* MgCd$_{3}$SeTe$_{3}$ (P3m1), +0.75% uniaxial strain along [11-20]: r2SCAN (remark: without LO-TO splitting) highest phonon wavenumber at q = 0 (without LO–TO splitting) 263 cm^-1
* InGa3NP2As (Pmm2): MACE-MPA-0 (machine-learned potential) (remark: without LO-TO splitting) highest phonon wavenumber at q = 0 (without LO–TO splitting) 452 cm^-1
* ordered Sn$_{0.25}$Ge$_{0.75}$Te (P3m1): rVV10 (remark: without LO-TO splitting) highest phonon wavenumber at q = 0 (without LO–TO splitting) 181 cm^-1
* stannite-type copper zinc silicon selenide: r2SCAN (remark: without LO-TO splitting) highest phonon wavenumber at q = 0 (without LO–TO splitting) 403 cm^-1
* BaLaNO (R3m), +1% biaxial strain in the (10-10) plane: MACE-MPA-0 (machine-learned potential) (remark: without LO-TO splitting) highest phonon wavenumber at q = 0 (without LO–TO splitting) 407 cm^-1
* Ge$_{3}$InGaTe$_{6}$ (R3m), on the lattice of Ge3BiGaTe6: rVV10 (remark: without LO-TO splitting) highest phonon wavenumber at q = 0 (without LO–TO splitting) 177 cm^-1
* Bi$_{3}$FeO (Pm$\bar{3}$m), on the lattice of Bi3GaO: MACE-MPA-0 (machine-learned potential) (remark: without LO-TO splitting) highest phonon wavenumber at q = 0 (without LO–TO splitting) 173 cm^-1
* SrNiSi (P4/nmm), +0.5% biaxial strain in the (001) plane: HSE06 (remark: without LO-TO splitting) highest phonon wavenumber at q = 0 (without LO–TO splitting) 350 cm^-1